Computed values

ZnGeAsP(0001) slab (#160), outermost layer As, subsurface Ge by DFT (r2SCAN) -> work function 5.42 eV